Calculated properties

Formula & Symmetry & Functional & Result \\
\hline
Ca2Y2Rh3 & R-3m & r²SCAN & average volume of calcium atoms by Bader partitioning 15.9 Å3; average volume of yttrium atoms by Bader partitioning 15.9 Å3; average volume of rhodium atoms by Bader partitioning 32.3 Å3 \\
La4PtS7 & C2/m & r²SCAN & average volume of lanthanum atoms by Bader partitioning 21.2 Å3; average volume of platinum atoms by Bader partitioning 23.7 Å3; average volume of sulfur atoms by Bader partitioning 27.3 Å3 \\
Zr$_3$TaS$_8$ & R$\bar{3}$m, no. 166 & r2SCAN+rVV10 & ε′(633 nm) 13; ε″(633 nm) 4.6 \\
YbMg2Bi2 & P-3m1 & r2SCAN+rVV10 & spectral reflectance R(λ) at 450 nm 48 %; spectral reflectance R(λ) at 550 nm 39 %; spectral reflectance R(λ) at 633 nm 35 %; spectral reflectance R(λ) at 650 nm 34 % \\